Simulation summary

[Sr(C6H6O7)(H2O)6] in aqueous solution, dodecahedral, singlet, ligand bound by 2 carboxyl O, protonated at alcohol O and carboxyl O; ligand, in any protonation state: citrate by B3LYP-D4/C-PCM with 12 explicit outer waters -> Sr–O(ligand carboxyl) bond distance (mean) 2.619 Å, mean Sr–O(water) bond distance 2.656 Å, number of H-bonds donated by the solute to the outer waters 9, H-bond count with outer waters (solute as acceptor) 9